monoclinic BaCrSeO<sub>6</sub> in C2 by DFT (r2SCAN) → Curie Weiss temperature -44 K